DFT results

Calculations on P in place of one Si atom in the top plane of the Si/Ti-terminated C54-TiSi2(131) surface (indexed with a < b < c) with rev-vdW-DF2 yield a Δz of P from the topmost clean-surface atoms (positive outward) of 0.02 Å, an off-site relaxation distance of phosphorus of 0.14 Å, a P–Si nearest-neighbour distance of 2.46 Å, a P–Ti nearest-neighbour distance of 2.47 Å, a QTAIM charge of P of -1.09 e and a largest shift in a host atom's position of 0.16 Å.